Calculated properties

| Compound | Space group | System | Method | Remark | Result |
|---|---|---|---|---|---|
| BiInSe2 | #160 | - | r2SCAN+rVV10 and r2SCAN | - | orientationally averaged clamped-ion permittivity 18.96 |
| ordered Cd0.5Zn0.5O | #115 | - | r2SCAN meta-GGA | - | vib. free energy (50 K) 52 meV/atom; vib. free energy (100 K) 49 meV/atom; vib. free energy (200 K) 35 meV/atom; vib. free energy (298 K) 13 meV/atom; vib. free energy (600 K) -95 meV/atom; vib. free energy (1000 K) -294 meV/atom |
| Ba2FeO3F | P4/nmm | - | r2SCAN+U | - | upper limit of the phonon spectrum 628 cm-1; highest zone-centre LO frequency 607 cm-1; arithmetic mean of the phonon frequencies 246 cm-1; TD derived from the average phonon frequency 473 K; maximum phonon gap 22 cm-1; E_ZPE 45.8 meV/atom |
| Cr3(PO4)2 | #14 | - | r2SCAN+U | - | rms displacement of Cr along the a axis at 298 K 0.086 Å; root-mean-square displacement of chromium atoms along b at 298 K 0.075 Å; r.m.s. amplitude of thermal vibration of Cr along the c-axis at T = 298 K 0.092 Å; rms displacement of P along the a axis at 298 K 0.070 Å; root-mean-square displacement of phosphorus atoms along b at 298 K 0.066 Å; r.m.s. amplitude of thermal vibration of P along the c-axis at T = 298 K 0.068 Å |
| defect chalcopyrite MnGa2Se4 | - | T = 600 K | r2SCAN meta-GGA | - | cubic anharmonicity of the forces at classical thermal amplitudes as a percentage of the harmonic term 26; 100 × τ_4ph⁻¹/τ_total⁻¹ for heat-carrying modes 15; Wigner coherence term as a percentage of total κL 3 |
| 1T-SnSe2 | - | valence-band holes | r2SCAN + spin-orbit coupling | The undoped crystal's own electrons and holes change the coefficient by 10 μV/K or more up to 10¹⁸ per cm³ at 600 K and up to 10¹⁹ at 900 K, and the second set's often at heavier doping and lower temperature too. Those values, of which some even have their sign reversed, hang on the gap, and on giving electrons and holes the same relaxation time. r2SCAN usually makes a gap too narrow. HSE06 gives these bands a gap of 1.21 eV | S at carrier concentration 1e+18 cm⁻³ and T = 600 K 715 μV/K; S at carrier concentration 1e+19 cm⁻³ and T = 600 K 534 μV/K; S at carrier concentration 1e+20 cm⁻³ and T = 600 K 338 μV/K; S at carrier concentration 1e+21 cm⁻³ and T = 600 K 156 μV/K |
| Er(SeO3)Cl | #62 | - | r2SCAN meta-GGA | - | gravimetric heat capacity at constant volume (298 K) 0.365 kJ/(kg K) |
| η-Mn3N2 | - | - | DFT (PBEsol) | - | resistivity ρ at 300 K 62.0 μΩ·cm |
| NaSr3Be3(BO3)3F4 | R3m | - | r2SCAN meta-GGA | signs depend on the cell's orientation | ionic Pockels coefficient r22 -0.25 pm/V; ionic Pockels coefficient r33 0.00 pm/V; ionic Pockels coefficient r13 0.05 pm/V; ionic Pockels coefficient r51 0.03 pm/V |
| Zn3Al2S6 | #146 | n-type conduction | HSE06 + spin-orbit coupling | - | S at carrier concentration 1e+18 cm⁻³ and T = 600 K -403 μV/K; S at carrier concentration 1e+19 cm⁻³ and T = 600 K -214 μV/K; S at carrier concentration 1e+20 cm⁻³ and T = 600 K -89 μV/K |
| ScAsS3 | #62 | T = 300 K | r2SCAN+rVV10 | - | cubic anharmonicity of the forces at classical thermal amplitudes as a percentage of the harmonic term 18; 100 × τ_4ph⁻¹/τ_total⁻¹ for heat-carrying modes 7; Wigner coherence term as a percentage of total κL 4 |
| CaBe2As2 | #164 | T = 300 K | r2SCAN meta-GGA | - | lattice contribution to the thermal conductivity parallel to a 31 W/m-K; κL,b 31 W/m-K; phonon thermal conductivity parallel to c 16 W/m-K |
| half-Heusler TaFeSb | - | - | r2SCAN meta-GGA | - | mean vibrational wavenumber of the Ta sublattice 143 cm-1; mean vibrational wavenumber of the Fe sublattice 270 cm-1; mean vibrational wavenumber of the Sb sublattice 174 cm-1 |
| ordered Hf0.25Zr0.75S2 | #166 | - | r2SCAN + spin-orbit coupling | The undoped crystal's own electrons and holes change the coefficient by 10 μV/K or more up to 10¹⁸ per cm³ at 900 K, and the second set's often at heavier doping and lower temperature too. Those values hang on the gap, and on giving electrons and holes the same relaxation time. r2SCAN usually makes a gap too narrow. HSE06 gives these bands a gap of 1.60 eV | S (undoped, τ ∝ 1/DOS, 600 K) -497 μV/K; S (undoped, τ ∝ 1/DOS, 900 K) -280 μV/K |
| β-Zr2N2S | - | valence-band holes | HSE06 + spin-orbit coupling | - | S at carrier concentration 1e+18 cm⁻³ and T = 600 K 483 μV/K; S at carrier concentration 1e+19 cm⁻³ and T = 600 K 288 μV/K; S at carrier concentration 1e+20 cm⁻³ and T = 600 K 114 μV/K |
| Mg2Al3CrS8 | #166 | - | r2SCAN and HSE06 | - | largest ωLO among the polar modes 473 cm-1 |
| Ta12MoO33 | C2 | - | r2SCAN meta-GGA | - | elastic modulus c11 334 GPa; elastic modulus c12 129 GPa; elastic modulus c13 89.4 GPa; elastic modulus c22 374 GPa; elastic modulus c23 114 GPa; elastic modulus c33 345 GPa |
| SrCo(SeO4)2 | #148 | T = 300 K | r2SCAN+U | - | phononic part of the thermal conductivity 1.4 W/m-K; lattice thermal conductivity without isotope scattering 1.4 W/m-K; κ_lat (grain size 100 nm) 1.3 W/m-K; thermal diffusivity α (lattice only) 0.58 mm²/s; isochoric volumetric heat capacity 2.41 MJ/(m³ K); heat-capacity-weighted mean anharmonic linewidth relative to frequency (%) 4.6 |
| wurtz-stannite Ag2CdSnS4 | - | T = 300 K | r2SCAN+rVV10 | - | median free path ℓ of the phonons that carry heat 8.1 nm; κ-weighted median phonon speed 1.3 km s⁻¹; median τph (heat carriers) 5.8 ps |
| CdSiAsP | #9 | - | r2SCAN meta-GGA | - | mean atomic volume 22.5 Å³/atom |
| B4C | Cm | - | r2SCAN meta-GGA | signs depend on the cell's orientation | electro-optic tensor element r53 -0.07 pm/V; electro-optic tensor element r21 -0.05 pm/V; electro-optic tensor element r31 0.02 pm/V; electro-optic tensor element r51 0.00 pm/V |
| K2NaGaAs2 | #72 | - | r2SCAN+rVV10 | - | gravimetric heat capacity at constant volume (298 K) 0.448 kJ/(kg K) |
| TlBF4 | #62 | - | r2SCAN meta-GGA | - | rms displacement of Tl along the a axis at 298 K 0.170 Å; root-mean-square displacement of thallium atoms along b at 298 K 0.205 Å; r.m.s. amplitude of thermal vibration of Tl along the c-axis at T = 298 K 0.185 Å; rms displacement of B along the a axis at 298 K 0.179 Å; root-mean-square displacement of boron atoms along b at 298 K 0.186 Å; r.m.s. amplitude of thermal vibration of B along the c-axis at T = 298 K 0.176 Å |
| InGa3As4 | P-43m | - | r2SCAN+rVV10 and r2SCAN | - | k²_max (thickness-shear mode) 0.5 %; maximum e31,f 0.18 C m⁻²; highest figure of merit for piezoelectric energy harvesting 0.3 GPa |